Calculated properties

Ir4MnGd2As3 in P-4m2 was studied in PBEsol+DMFT, where its largest long-lived d-shell local moment in the paramagnetic state equals 2.866 μB and its largest unscreened (instantaneous) d-shell local moment equals 3.180 μB.